First-principles data

formula	space group	system	method	remark	computed E_g [eV]	observed
monoclinic PbH4	C2/c	at p = 2 GPa	rMS-RPBEl	-	4.12	-
orthorhombic ThSF2	Pmmn	-	DD-r2SCANH	-	4.58	-
monoclinic ZnPbHg4S2Se4	Cm	-	PBEsol	-	0.44	-
Pb4MgSe2Te3	I4mm	-	PBEsol	-	0.36	-
rhombohedral SnS2	R-3m	in the SnSe2 lattice	r2SCAN	-	1.50	SnS2 (P-3m1): band gap = 2.21 eV (single crystal, grown by chemical vapor transport)
CaAlBr6	Fm-3m	-	r2SCAN-L	-	0.00	-
tetragonal NpAsS	P4/nmm	(001)-plane biaxial strain: +1.5%, cell clamped out of plane	HSE06	-	0.00	-
MnGeO3	Cmcm	-	PBEsol+DMFT	not the ground state	3.01	-
monoclinic AgSeO3	P21/m	-	HSE06	-	1.90	-
β1-Cu3Al	Fm-3m	-	PBEsol	-	0.00	-
Rh4NiAl5	P4/mmm	on the lattice of Co4NiAl5	vdW-DF-C09	-	0.00	-
rock salt GaN	-	under biaxial strain of -0.75% in the (110) plane	DD-RSH-CAM	-	2.48	unstrained GaN (2H, P63mc): band gap = 3.39 eV (300 K)